Nb6MoSn (Pm-3) | PBEsol | formation energy from the elements -0.13 eV per atom
Ba2Lu2O5 (Ima2) | PBEsol | bulk modulus B0 98 GPa